DFT results

According to DFT (r2SCAN), GaCu2Ti3 [P4/mmm] has a relative change in magnetic moment per unit volumetric strain, (dM/M)/(dV/V) of 1.03 and a bulk modulus B of 129 GPa.
At the DFT (r2SCAN) level, Ca2NiGe2 [C2/m] shows an electron occupation of the 3d subshell per nickel atom of 8.9, an occupied Ni 3d band center relative to the Fermi level of -1.80 eV, an electron occupation of the 4s subshell per germanium atom of 1.6, an occupied Ge 4s band center relative to the Fermi level of -8.39 eV, an electron occupation of the 4p subshell per germanium atom of 3.6 and an occupied Ge 4p band center relative to the Fermi level of -2.28 eV.